Compound & Space group & System & Functional & Remark & Result \\
\hline
ScTeI7 & P21/c & - & r²SCAN+rVV10 & - & computed band gap 1.61 eV \\
Zr$_2$SiSe$_6$ & #164 & - & r²SCAN+rVV10 & - & mass density 5.12 g cm⁻³; decomposition energy ΔE$_d$ (compound minus competing phases) 82 meV atom⁻¹; cohesive energy (E$_{coh}$) 4.80 eV atom⁻¹ \\
Al$_2$SeF$_4$ & #10 & - & r²SCAN+rVV10 & - & mass density 3.33 g cm⁻³; decomposition energy ΔE$_d$ (compound minus competing phases) 45 meV atom⁻¹; cohesive energy (E$_{coh}$) 5.13 eV atom⁻¹ \\
Co$_4$Ge & #87 & - & r²SCAN & - & magnetic moment per atom 1.39 μ_B/atom \\
W$_3$Ni$_2$Cl$_{14}$ & #2 & - & r²SCAN+U+rVV10 & - & formation energy per atom -1.01 eV atom⁻¹ \\
WMgBaO$_5$ & #14 & - & r²SCAN & - & formation energy per atom -2.80 eV atom⁻¹ \\
Mg2Sc3ZrON5 & Pm & - & r²SCAN & - & incompressibility 192 GPa \\
BeScLiP$_2$ & #156 & - & r²SCAN & - & G 66 GPa; elastic modulus 159 GPa \\
RhNiSe$_4$ & #29 & - & r²SCAN & - & incompressibility 91 GPa \\
Cu$_{19}$Pt$_6$Pd$_7$ & #123 & - & r²SCAN & - & formation energy per atom -0.14 eV atom⁻¹ \\
Ga5RuO4 & C2/m & - & PET-MAD, harmonic, on a structure that the potential relaxed and DFT didn't & - & minimum optical mode frequency at Γ from a machine-learning force field (MLFF, imaginary modes negative) 17 cm^-1; ML-potential frequency of the top Gamma-point phonon excluding the LO shift 802 cm^-1; phonon ω$_{min}$ over cell-doubling q (ML potential, < 0 if imaginary) 8 cm^-1; largest imaginary phonon frequency from a machine-learning potential (given as negative, 0 if none) 0 cm^-1; maximum phonon frequency (machine-learning potential) 802 cm^-1; mean phonon frequency ⟨ω⟩ (MLIP) 310 cm^-1 \\
TiHfSbSe$_6$ & #149 & - & r²SCAN+rVV10 & - & magnetic moment per atom 0.00 μ_B/atom \\
SnAlO$_2$ & #19 & - & r²SCAN+rVV10 & - & magnetic moment per atom 0.00 μ_B/atom \\
CrSrF$_4$ & #140 & - & r²SCAN+U & the magnetic order is undecided & magnetic moment per atom 0.67 μ_B/atom \\
HfCuF$_2$ & #81 & - & r²SCAN & the magnetic order is undecided & maximum magnetic moment on an individual atom 0.20 Bohr magnetons; magnetisation μ$_{0M}$ 0.02 T; spin polarization ratio at the Fermi energy (absolute value) 8 % \\
CoFeSi & #62 & - & r²SCAN & - & mass density 7.16 g cm⁻³; decomposition energy ΔE$_d$ (compound minus competing phases) 193 meV atom⁻¹; cohesive energy (E$_{coh}$) 4.88 eV atom⁻¹; N(E$_F$) 0.47 per eV per atom \\
AlRu$_4$Co$_3$ & #229 & - & r²SCAN & - & maximum magnetic moment on an individual atom 2.29 Bohr magnetons; magnetisation μ$_{0M}$ 1.24 T; spin polarization ratio at the Fermi energy (absolute value) 18 %; lowest energy among non-FM spin configurations, referenced to FM 33 meV per magnetic atom \\
Ti$_2$Si$_5$ & #63 & - & r²SCAN & - & volume per atom 16.0 Å³/atom \\
MoVCuI$_6$ & #43 & - & r²SCAN+U+rVV10 & - & computed direct gap E$_g$^dir 1.72 eV \\
BeH$_5$B & #20 & - & r²SCAN & - & volume per atom 10.2 Å³/atom \\
TiGa$_2$ZnO$_6$ & #8 & - & r²SCAN & - & computed band gap 2.54 eV \\
AgNiO3 & R-3 & double counting: following, bands: r2scan, kelvin: 600 & r²SCAN+DMFT at 600 K & - & minimum of the magnetic-ion character at the VBM and at the CBM (DMFT, 0 if gapless or if the gap is set by a wide band) 0.00 % \\
RuMg$_2$SrH$_8$ & #164 & - & the RPA on a reaction (on r²SCAN's orbitals) & - & reaction energy for H$_2$ release in the random phase approximation 0.91 eV per molecule \\
AlW$_2$B$_2$ & #65 & (041)-oriented surface & PBEsol & - & specific surface energy 2.59 J/m^2 \\